Computed values

HSE06 predicts that intermetallic Pd$_{5}$Ni (101) in P4/mmm (10.6-Å-thick slab) has an average DOS within approximately ±0.2 eV of the Fermi level of 0.383 states/eV per atom, a spin polarization near the Fermi level of -48.84 % and a largest on-site spin moment of 1.481 μB.

PBEsol+SOC gives intermetallic CoPdNi$_{2}$ in I$\bar{4}$m2 an average DOS within approximately ±0.2 eV of the Fermi level of 1.247 states/eV per atom, a largest on-site spin moment of 1.801 μB and a max. abs. orbital moment on a single atom of 0.090 μB.

r2SCAN predicts that intermetallic Mg$_{4}$La$_{2}$NiAu (010) in Amm2 (11.0-Å-thick slab) has an average DOS within approximately ±0.2 eV of the Fermi level of 0.661 states/eV per atom.

SCAN+rVV10 predicts that CoNiCuAl in F-43m has an average DOS within approximately ±0.2 eV of the Fermi level of 0.624 states/eV per atom and an average Fermi velocity of 3.147 10⁵ m/s.

r2SCAN gives intermetallic TaNbW$_{2}$ (110) in Fm$\bar{3}$m (6.8-Å-thick slab) an average DOS within approximately ±0.2 eV of the Fermi level of 0.923 states/eV per atom.

LDA predicts that the (100) surface of zirconium gold germanide (Zr$_{2}$AuGe$_{2}$) in P4/mbm (6.8-Å-thick slab) has an average DOS within approximately ±0.2 eV of the Fermi level of 0.753 states/eV per atom.

r2SCAN predicts that intermetallic MoCu (110) in P4/mmm (5.4-Å-thick slab) has an average DOS within approximately ±0.2 eV of the Fermi level of 1.383 states/eV per atom.

LDA gives intermetallic AgAl$_{5}$ (10$\bar{1}$0) in P$\bar{3}$m1 (9.9-Å-thick slab) an average DOS within approximately ±0.2 eV of the Fermi level of 0.378 states/eV per atom.

TM gives intermetallic SrRh$_{2}$Bi$_{2}$ (010) in P2$_{1}$/m (9.5-Å-thick slab) an average DOS within approximately ±0.2 eV of the Fermi level of 0.727 states/eV per atom.

r2SCAN+SOC predicts that the (11$\bar{2}$0) surface of strontium platinum silicide (SrPt$_{2}$Si) in P6$_{2}$22 (7.2-Å-thick slab) has an average DOS within approximately ±0.2 eV of the Fermi level of 0.490 states/eV per atom.

HSEsol predicts that intermetallic Y$_{3}$ScAl$_{4}$ (110) in P4/mmm (7.4-Å-thick slab) has an average DOS within approximately ±0.2 eV of the Fermi level of 0.670 states/eV per atom.

r2SCAN+SOC gives Gd2CuO4 in I4/mmm an average DOS within approximately ±0.2 eV of the Fermi level of 0.099 states/eV per atom, a largest on-site spin moment of 6.726 μB and a max. abs. orbital moment on a single atom of 0.011 μB.

N12 gives tantalum molybdenum silicide (Ta$_{2}$MoSi$_{2}$) in P4/mbm an average DOS within approximately ±0.2 eV of the Fermi level of 0.591 states/eV per atom.

HSE06 gives a (010) film of intermetallic Ta$_{5}$Sn (t$_{film}$ ≈ 14 Å, surface ∥ parent {110}_cubic, outermost Ta → Nb) an average DOS within approximately ±0.2 eV of the Fermi level of 0.658 states/eV per atom.

AM05 gives a (11-20) film of intermetallic Co$_{3}$Cu (t$_{film}$ ≈ 7 Å, surface ∥ parent {110}_cubic, outermost Cu → Ag) an average DOS within approximately ±0.2 eV of the Fermi level of 1.030 states/eV per atom, a spin polarization near the Fermi level of -68.91 % and a largest on-site spin moment of 1.819 μB.

PBEsol gives a (110) film of intermetallic Hf$_{2}$MnRh (around 9 Å in thickness) an average DOS within approximately ±0.2 eV of the Fermi level of 0.814 states/eV per atom, a spin polarization near the Fermi level of -46.29 % and a largest on-site spin moment of 2.380 μB.